compound & symmetry & functional & result \\
\hline
TaMnO$_2$F$_4$ & P1 & r2SCAN+U & bulk modulus B 21 GPa \\
NiLiNa$_2$H$_6$ & Fm-3m & r²SCAN & maximum on-site magnetic moment 0.52 Bohr magnetons; μ$_{0M}$ 0.12 T; magnitude of the spin polarisation P at the Fermi energy 30 %; ferromagnetic stabilization energy relative to the lowest competing magnetic order 14 meV per magnetic atom \\